Simulation summary

- the aqueous cleavage of the Ga-P bond of GaCl2(H2O)-PH2 (a cluster model of GaP) by HCl, 3 further explicit waters, etchant at 1 mol/L, its parts already together, a path on which the metal first binds the new group: LC-ωPBE-D3(BJ)/SMD//B3LYP-D4 (remark: this method missed its lab check; includes the metal's uptake of water; the metal may hold too few waters) Gibbs energy of the first intermediate relative to the separated reactants (with the bond whole and no new group other than water on the metal, 25 °C) -13.9 kJ/mol
- reaction Ir(CH2CH)(acac)* → Ir(acac)* + CH2CH* on Ir(100), acac: acetylacetonate: RPBE//rev-vdW-DF2 (remark: this method puts whole depositions too far uphill) reaction energy (each species adsorbed separately) -0.10 eV